When N$_2$_ad → 2 N_ad on Rh(111) with a preadsorbed N layer of 6.0 atoms nm⁻² (surface cell area 1.01 nm²) is calculated with rev-vdW-DF2 (remark: this method missed its lab check on clean surfaces' barriers; the layer has a lower arrangement that the search missed), the activation energy from the adsorbed reactant is 3.06 eV, the TS energy vs. gas-phase reactant is 2.47 eV and the difference in gas-referenced transition-state energy between the covered and clean surfaces (covered − clean) is 0.92 eV.